Calculated properties

* Ta5Mo [#12], (100) surface, 19.6 Å thick: MVS E_vac − EF 3.7 eV
* LiScTi2O6 [#146], neutral antisite lithium on the scandium sublattice, 40-atom supercell: r2SCAN+D3(BJ) total spin moment per cell 2 μB, max. atomic spin moment ms 0.478 μB
* La4HfAs5 [I4]: optB88-vdW electronic DOS in a window of about ±0.2 eV centered on the Fermi energy 0.239 states/eV per atom
* YTaN2O [#26], (110) surface, 12.5 Å thick: r2SCAN+D3(BJ) ionization potential (IP) 6.0 eV
* HgZnC4N4Se4 [I-4], B substituting for C, 1 in 8: r2SCAN lattice parameter a 11.32 Å, c-axis lattice parameter 4.869 Å, average nearest-neighbor distance at the doped site 1.286 Å, relative change in volume per atom 0.073 %
* Sr2CoOsO6 [#87], (100) surface, 11.0 Å thick: SOGGA (remark: doubtful) net magnetization 0.0 μ_B/atom
* InCl3, sheet: r2SCAN lattice parameter a 6.467 Å, vertical distance between the top and bottom atoms 2.893 Å
* SnGeS2Se2 [#11], 2D slab, 1 ML: r2SCAN+rVV10 (remark: doubtful) electron band mass 0.36 mₑ
* MnFe2Ga [Fm-3m], (110) surface, 4.0 Å film: HSE06 (remark: not the ground state) net magnetization 2.3 μ_B/atom
* Cu6ZnGa [#187], lithium atom occupying a gallium lattice site, 1 of 6 replaced: BEEF-vdW electronic DOS in a window of about ±0.4 eV centered on the Fermi energy 0.292 states/eV per atom
* Co5Al3Ga3 [Imm2]: r2SCAN ρ 7.272 g/cm³, avg. NN distance rNN 2.424 Å, lattice parameter a 4.004 Å, b-axis length 11.98 Å, c-axis lattice parameter 5.566 Å, average bond length from Ga to its 12 closest atoms 2.607 Å
* Y2Au2Bi [P4/mbm], (100) surface, 7.9 Å film: PBEsol E_vac − EF 3.7 eV
* Mn23C6 [#225], platinum atom occupying a manganese lattice site (3-fold site), 1 of 23 replaced: LDA (remark: doubtful) electronic DOS in a window of about ±0.4 eV centered on the Fermi energy 1.248 states/eV per atom, spin polarisation of the electronic states near the Fermi level 0.55 %, total spin moment per cell 4.248 μB, max. atomic spin moment ms 0.871 μB
* Be2GeSiAs2P2 [#1]: MACE-MPA-0+D3(BJ) (machine-learned potential) E_form -0.3 eV atom⁻¹
* Zr5Ti2N7 [#166], tungsten atom occupying a titanium lattice site, 25% W substitution: PBEsol electronic DOS in a window of about ±0.4 eV centered on the Fermi energy 0.363 states/eV per atom
* Ta7WC4 [#6], molybdenum atom occupying a tantalum lattice site (site 5 of 7), 1 of 14 replaced: LDA (remark: doubtful: it includes the strain energy of another functional's geometry) substitutional energy 0.8 eV